| crystal | symmetry | case | theory | remark | surface energy [J/m²] |
|---|---|---|---|---|---|
| rhombohedral InGaAl3Sb5(11-20) | R3m, No. 160 | thickness t = 8.8 Å | SCAN+rVV10 | doubtful: it includes the strain energy of another functional's geometry | 0.66 |